Calculated properties

LaAu6In (No. 25) by r2SCAN meta-GGA -> In NQCC (absolute value) 216 MHz, highest-frequency In NQR line 35.6 MHz
Sc2ZrGa (P4/mmm) by r2SCAN meta-GGA -> Zr NQCC (absolute value) 5.27 MHz, highest-frequency Zr NQR line 1.58 MHz, zz component of the Ga electric-field-gradient tensor in its principal axis system 1.17 ×10²¹ V/m², η of the EFG at Ga 0.00, Ga NQCC (absolute value) 4.86 MHz, highest-frequency Ga NQR line 2.43 MHz
BaZnCl4 (Pbcn) by r2SCAN+rVV10 -> Zn NQCC (absolute value) 4.89 MHz, highest-frequency Zn NQR line 1.43 MHz
K2NaTlCl6 (P21/c) by r2SCAN+rVV10 -> Na NQCC (absolute value) 0.419 MHz, highest-frequency Na NQR line 0.224 MHz, zz component of the Tl electric-field-gradient tensor in its principal axis system 2.43 ×10²¹ V/m², η of the EFG at Tl 0.82
ThH2Po (No. 59) by r2SCAN meta-GGA -> H NQCC (absolute value) 0.034 MHz, highest-frequency H NQR line 0.025 MHz, zz component of the Po electric-field-gradient tensor in its principal axis system 20.6 ×10²¹ V/m², η of the EFG at Po 0.11
ScAu3Al (C2/m) by r2SCAN meta-GGA -> Al NQCC (absolute value) 4.44 MHz, highest-frequency Al NQR line 1.28 MHz
La2MgZn (No. 123) by r2SCAN meta-GGA -> Mg NQCC (absolute value) 1.10 MHz, highest-frequency Mg NQR line 0.330 MHz, zz component of the Zn electric-field-gradient tensor in its principal axis system -0.39 ×10²¹ V/m², η of the EFG at Zn 0.00, Zn NQCC (absolute value) 1.16 MHz, highest-frequency Zn NQR line 0.347 MHz
BaIn2As (P4mm) by r2SCAN+rVV10 -> In NQCC (absolute value) 103 MHz, highest-frequency In NQR line 16.9 MHz, zz component of the As electric-field-gradient tensor in its principal axis system 3.10 ×10²¹ V/m², η of the EFG at As 0.00, As NQCC (absolute value) 23.3 MHz, highest-frequency As NQR line 11.7 MHz